When Cs2NaSbBr6 (Fm-3m) is calculated with r²SCAN+rVV10, the ρ is 4.16 g/cm3, the energy above the convex hull of competing phases is 15 meV atom⁻¹ and the cohesive energy is 2.93 eV per atom.
When the (100) surface of Fe3Zn5 (Cmmm) is calculated with DFT (r2SCAN), the γ$_{surf}$ is 1.70 J m-2.